Simulation summary

crystal & system & method & result \\
\hline
the second intermediate in the aqueous cleavage of the Si-N bond of Si(OSiH3)(NH2)2-NHSiH3 (a cluster model of silicon oxynitride) by acid hydrolysis with H3O⁺ & 3 further explicit waters, etchant at 1 mol/L, associative path; at this point: adduct & ωB97M-V/SMD//B3LYP-D4 & WBI of the Si–N bond to the leaving group 0.77; charge of the central Si in Knizia's intrinsic atomic orbital scheme 1.77 e; IAO-derived partial atomic charge on the N being displaced -1.18 e \\
first transition state in the aqueous cleavage of the Si-N bond of Si(NHSiH3)(OSiH3)(OH)-NHSiH3 (a cluster model of silicon oxynitride) by HF & 3 further explicit waters, etchant at 1 mol/L, associative path; at this point: Si-F forms & ωB97M-V/SMD//B3LYP-D4 & WBI of the Si–N bond to the leaving group 0.83; charge of the central Si in Knizia's intrinsic atomic orbital scheme 1.85 e; IAO-derived partial atomic charge on the N being displaced -1.19 e; Wiberg index for the partially formed Si-F bond 0.13 \\
the second transition state in the aqueous cleavage of the Si-N bond of Si(NH2)2-NH in the ring Si(NH2)2NH(SiH2NH)2 (a cluster model of silicon nitride) by H3PO4 & 3 further explicit waters, etchant at 1 mol/L, associative path; at this point: H transfer & ωB97M-V/SMD//B3LYP-D4 & WBI of the Si–N bond to the leaving group 0.63; charge of the central Si in Knizia's intrinsic atomic orbital scheme 1.71 e; IAO-derived partial atomic charge on the N being displaced -1.10 e \\
aqueous Si(OH)2-NH in the ring Si(OH)2NH(SiH2NH)2 & before any attack on the bond shown by the dash & ωB97M-V/SMD//B3LYP-D4 & WBI of the Si–N bond to the leaving group 0.77; charge of the central Si in Knizia's intrinsic atomic orbital scheme 1.85 e; IAO-derived partial atomic charge on the N being displaced -1.21 e; orbital energy of the HOMO -9.532 eV; E_LUMO (possibly a diffuse state) 0.694 eV \\
second transition state in the aqueous cleavage of the Si-N bond of Si(OPO(OH)2)(OH)2-NHSiH3 (a cluster model of nitride in phosphoric acid) by H3PO4 & 3 further explicit waters, etchant at 1 mol/L, associative path; at this point: Si-N breaks & ωB97M-V/SMD//B3LYP-D4 & WBI of the Si–N bond to the leaving group 0.16; charge of the central Si in Knizia's intrinsic atomic orbital scheme 1.91 e; IAO-derived partial atomic charge on the N being displaced -0.99 e \\
second reaction intermediate of Si–N bond cleavage by H2O, assisted by H3PO4, in the Si(NH2)2F-N(SiH3)2 cluster model of silicon nitride in water & 3 further explicit waters, etchant at 1 mol/L, associative path; at this point: adduct & ωB97M-V/SMD//B3LYP-D4 & WBI of the Si–N bond to the leaving group 0.73; charge of the central Si in Knizia's intrinsic atomic orbital scheme 1.81 e; IAO-derived partial atomic charge on the N being displaced -1.33 e; WBI of the newly formed Si–O bond 0.68 \\
the third intermediate in the aqueous cleavage of the Si-N bond of SiF3-NHSiH3 (a cluster model of silicon nitride) by water (helped by H3PO4) & 3 further explicit waters, etchant at 1 mol/L, associative path; at this point: adduct & ωB97M-V/SMD//B3LYP-D4 & WBI of the Si–N bond to the leaving group 0.46; charge of the central Si in Knizia's intrinsic atomic orbital scheme 1.95 e; IAO-derived partial atomic charge on the N being displaced -0.94 e \\
the intermediate in the aqueous cleavage of the Si-N bond of Si(OH)3-NH2 (a cluster model of silicon nitride) by water & 2 further explicit waters, in pure water, associative path; at this point: adduct & ωB97M-V/SMD//B3LYP-D4 & WBI of the Si–N bond to the leaving group 0.40; charge of the central Si in Knizia's intrinsic atomic orbital scheme 1.86 e; IAO-derived partial atomic charge on the N being displaced -0.76 e \\
TS2 of the aqueous SiF3-NHSiH3 + H2O reaction assisted by H2SO4 (Si–N cleavage, cluster model of SiN_x) & 3 further explicit waters, etchant at 1 mol/L, its parts already together, associative path; at this point: H transfer & ωB97M-V/SMD//B3LYP-D4 & WBI of the Si–N bond to the leaving group 0.64; charge of the central Si in Knizia's intrinsic atomic orbital scheme 2.01 e; IAO-derived partial atomic charge on the N being displaced -1.08 e \\
second transition state in the aqueous cleavage of the Si-N bond of Si(OSiH3)2(OH)-NHSiH3 (a cluster model of silicon oxynitride) by H3PO4 & 3 further explicit waters, etchant at 1 mol/L, associative path; at this point: Si-N breaks & ωB97M-V/SMD//B3LYP-D4 & WBI of the Si–N bond to the leaving group 0.19; charge of the central Si in Knizia's intrinsic atomic orbital scheme 1.90 e; IAO-derived partial atomic charge on the N being displaced -0.98 e \\
fourth intermediate in the aqueous cleavage of the Si-N bond of Si(NH2)2(OH)-NHSiH3 (a cluster model of silicon nitride) by HF & 3 further explicit waters, etchant at 1 mol/L, associative path; at this point: adduct & ωB97M-V/SMD//B3LYP-D4 & WBI of the Si–N bond to the leaving group 0.64; charge of the central Si in Knizia's intrinsic atomic orbital scheme 1.80 e; IAO-derived partial atomic charge on the N being displaced -1.20 e; WBI of the newly formed Si–F bond 0.48 \\
first transition state in the aqueous cleavage of the Si-N bond of Si(OPO(OH)2)(OH)2-NHSiH3 (a cluster model of nitride in phosphoric acid) by acid hydrolysis with H3O⁺ & 3 further explicit waters, etchant at 1 mol/L, associative path; at this point: Si-O forms & ωB97M-V/SMD//B3LYP-D4 & WBI of the Si–N bond to the leaving group 0.54; charge of the central Si in Knizia's intrinsic atomic orbital scheme 1.90 e; IAO-derived partial atomic charge on the N being displaced -0.96 e; Wiberg index for the partially formed Si-O bond 0.21 \\
the eighth transition state in the aqueous cleavage of the Si-N bond of Si(NH2)3-NHSi(CH3)3 (a cluster model of SiCN) by H3PO4 & 3 further explicit waters, etchant at 1 mol/L, associative path; at this point: H transfer & ωB97M-V/SMD//B3LYP-D4 & WBI of the Si–N bond to the leaving group 0.43; charge of the central Si in Knizia's intrinsic atomic orbital scheme 1.73 e; IAO-derived partial atomic charge on the N being displaced -0.91 e \\
third intermediate in the aqueous cleavage of the Si-N bond of Si(NH2)(OH)2-NHSiH3 (a cluster model of silicon nitride) by water (helped by H3PO4) & 3 further explicit waters, etchant at 1 mol/L, associative path; at this point: adduct & ωB97M-V/SMD//B3LYP-D4 & WBI of the Si–N bond to the leaving group 0.42; charge of the central Si in Knizia's intrinsic atomic orbital scheme 1.84 e; IAO-derived partial atomic charge on the N being displaced -0.93 e \\
third transition state in the aqueous cleavage of the Si-N bond of SiH(NH2)2-NHSiH3 (a cluster model of hydrogen-rich nitride or polysilazane) by HF with H3O⁺ & 3 further explicit waters, etchant at 1 mol/L, its parts already together, associative path; at this point: 3 H transfers & ωB97M-V/SMD//B3LYP-D4 & WBI of the Si–N bond to the leaving group 0.61; charge of the central Si in Knizia's intrinsic atomic orbital scheme 1.55 e; IAO-derived partial atomic charge on the N being displaced -1.16 e \\
third transition state in the aqueous cleavage of the Si-N bond of Si(NHSiH3)3-NH2 (a cluster model of silicon nitride) by HF with H3O⁺ & 3 further explicit waters, etchant at 1 mol/L, its parts already together, associative path; at this point: Si-N breaks & ωB97M-V/SMD//B3LYP-D4 & WBI of the Si–N bond to the leaving group 0.10; charge of the central Si in Knizia's intrinsic atomic orbital scheme 1.83 e; IAO-derived partial atomic charge on the N being displaced -0.85 e \\
intermediate in the aqueous cleavage of the Si-N bond of Si(OSiH3)3-NHSiH3 (a cluster model of silicon oxynitride) by HF with H3O⁺ & 3 further explicit waters, etchant at 1 mol/L, its parts already together, associative path; at this point: adduct & ωB97M-V/SMD//B3LYP-D4 & WBI of the Si–N bond to the leaving group 0.44; charge of the central Si in Knizia's intrinsic atomic orbital scheme 1.88 e; IAO-derived partial atomic charge on the N being displaced -0.92 e; WBI of the newly formed Si–F bond 0.49 \\
fourth transition state in the aqueous cleavage of the Si-N bond of Si(NH2)3-NHSiH3 (a cluster model of silicon nitride) by acetic acid & 3 further explicit waters, etchant at 1 mol/L, associative path; at this point: H transfer & ωB97M-V/SMD//B3LYP-D4 & WBI of the Si–N bond to the leaving group 0.51; charge of the central Si in Knizia's intrinsic atomic orbital scheme 1.70 e; IAO-derived partial atomic charge on the N being displaced -1.00 e \\
third intermediate in the aqueous cleavage of the Si-N bond of Si(NH2)2F-NHSiH3 (a cluster model of silicon nitride) by water & 1 further explicit water, in pure water, associative path; at this point: adduct & ωB97M-V/SMD//B3LYP-D4 & WBI of the Si–N bond to the leaving group 0.38; charge of the central Si in Knizia's intrinsic atomic orbital scheme 1.80 e; IAO-derived partial atomic charge on the N being displaced -0.94 e; WBI of the newly formed Si–O bond 0.95 \\
second transition state in the aqueous cleavage of the Si-N bond of Si(OH)3-NH2 (a cluster model of silicon nitride) by acid hydrolysis with H3O⁺ & 4 further explicit waters, etchant at 1 mol/L, associative path; at this point: H transfer & ωB97M-V/SMD//B3LYP-D4 & WBI of the Si–N bond to the leaving group 0.43; charge of the central Si in Knizia's intrinsic atomic orbital scheme 1.87 e; IAO-derived partial atomic charge on the N being displaced -0.76 e \\
first transition state in the aqueous cleavage of the Si-N bond of Si(NH2)2F-NHSiH3 (a cluster model of silicon nitride) by water & 2 further explicit waters, in pure water, associative path; at this point: Si-O forms & ωB97M-V/SMD//B3LYP-D4 & WBI of the Si–N bond to the leaving group 0.75; charge of the central Si in Knizia's intrinsic atomic orbital scheme 1.83 e; IAO-derived partial atomic charge on the N being displaced -1.20 e; Wiberg index for the partially formed Si-O bond 0.15 \\
second intermediate in the aqueous cleavage of the Si-N bond of SiF2-NH in the ring SiF2NH(SiH2NH)2 (a cluster model of silicon nitride) by water & 3 further explicit waters, in pure water, associative path; at this point: adduct & ωB97M-V/SMD//B3LYP-D4 & WBI of the Si–N bond to the leaving group 0.70; charge of the central Si in Knizia's intrinsic atomic orbital scheme 1.87 e; IAO-derived partial atomic charge on the N being displaced -1.18 e; WBI of the newly formed Si–O bond 0.71 \\
second transition state for cleavage of the Si-N bond in the silicon nitride cluster model Si(NH2)F2-NH2 by aqueous OH⁻ & 3 further explicit waters, etchant at 1 mol/L, associative path; at this point: H transfer & ωB97M-V/SMD//B3LYP-D4 & WBI of the Si–N bond to the leaving group 0.57; charge of the central Si in Knizia's intrinsic atomic orbital scheme 1.89 e; IAO-derived partial atomic charge on the N being displaced -0.86 e \\
first transition state in the aqueous cleavage of the Si-N bond of Si(OH)3-NH2 (a cluster model of silicon nitride) by F⁻ & no further explicit waters, etchant at 1 mol/L, associative path; at this point: Si-F forms & ωB97M-V/SMD//B3LYP-D4 & WBI of the Si–N bond to the leaving group 0.45; charge of the central Si in Knizia's intrinsic atomic orbital scheme 1.83 e; IAO-derived partial atomic charge on the N being displaced -0.78 e; Wiberg index for the partially formed Si-F bond 0.15 \\